DFT results

Crystal, Space group, System, Method, Transition level (+3/+1) above Ev [eV], Transition level (+3/+1) below Ec [eV]
Ca5Ga6O14, Cmc21, interstitial Ga, DD-RSH-CAM, 4.64, 2.16